formula; space group; functional; result
LiCa2NS; P4/mmm; r2SCAN; conduction-band effective mass 0.46 m_0
KNa2AlO3; Pnma; r2SCAN; "magnitude of the Na quadrupole coupling constant 2.63 MHz; Na NQR frequency ν_NQR (highest line) 1.34 MHz; principal EFG component V_zz at the Al site -2.34 ×10²¹ V/m²; (V_xx − V_yy)/V_zz at the Al site 0.15; magnitude of the Al quadrupole coupling constant 8.29 MHz; Al NQR frequency ν_NQR (highest line) 2.47 MHz"
TiPdCu; I4mm; r2SCAN; "elastic stiffness C11 200 GPa; elastic stiffness C12 177 GPa; elastic stiffness C13 122 GPa; elastic stiffness C33 301 GPa; elastic stiffness C44 78.6 GPa; elastic stiffness C66 122 GPa"
Ti2NbSnN; Cmcm; r2SCAN; "reflectivity at 450 nm 44 %; reflectivity at 550 nm 46 %; reflectivity at 633 nm 52 %; reflectivity at 650 nm 53 %"
NiGeTe4; P2/m; r2SCAN+rVV10; "reflection dip wavelength λ_dip 390 nm; R_min at the reflectivity dip 43 %"
Sc2RhSi3; Cm; r2SCAN; "Sc 3d projected DOS at the Fermi level (states/eV per Sc atom) 0.87; Rh 4d projected DOS at the Fermi level (states/eV per Rh atom) 0.44; Si 3p projected DOS at the Fermi level (states/eV per Si atom) 0.28"
Sr3Mg2Cu2Sb4; P-3m1; r2SCAN+rVV10; "Pugh's ratio B/G 1.42; longitudinal elastic wave velocity (v_l) 4.33 km s⁻¹; transverse elastic wave velocity v_t 2.61 km s⁻¹; mean sound velocity v_m 2.89 km s⁻¹; Debye temperature θ_D 285 K; glass limit of κ_lat 0.58 W m-1 K-1"
ErCrTeO6; P-31c; r2SCAN+U; M_tot (excl. 4f) 0.00 μB per formula unit
Li3MnZr2Se6; C2/m; r2SCAN; total magnetic moment per atom 0.00 μB per atom
Y2FeIrGa4; Amm2; r2SCAN; largest spin magnetic moment in an atom-centered sphere 2.66 μB
Co2GaAl; Fm-3m; r2SCAN; "real part ε_1 of the complex permittivity for 633 nm light 0.01; Im(ε) at 633 nm 22"
K4CrO5; I4; r2SCAN; cell volume per atom 16.7 Å³/atom
Pt4Sn12Bi; Im-3; r2SCAN; "real part ε_1 of the complex permittivity for 633 nm light -9.8; Im(ε) at 633 nm 18"
Pt8Cu2Sb; C2/m; r2SCAN; "minimum platinum–copper bond distance d_min 2.60 Å; minimum platinum–antimony bond distance d_min 2.73 Å"
Ca2GaBiAs; P21/m; r2SCAN+rVV10; "elastic stiffness C44 5.4 GPa; elastic stiffness C55 10.2 GPa; elastic stiffness C66 15.8 GPa; elastic stiffness C15 2.7 GPa; elastic stiffness C25 3.7 GPa; elastic stiffness C35 -0.6 GPa"
Na3LiNp2Se6; C2/m; r2SCAN+rVV10; effective electron mass in the a direction 49 m_0